Calculated properties

DFT (r2SCAN) run on CoMn3Si in P2_13 (remark: doubtful) finished: volume per atom = 13.0 Å3/atom
DFT (r2SCAN) run on RuNi2Cu in R3m, (11-20) surface, 7.7 Å film finished: work function = 4.24 eV
r²SCAN+D3(BJ) run on WTa2Ge3Si3(001) surface in C2, 13.2 Å film finished: surface energy = 2.37 J/m2
PET-OMat-S (machine-learned potential) run on B11 TiAu in P4/nmm, Pt substituting for Ti, 1 in 16 finished: substitution energy = 0.33 eV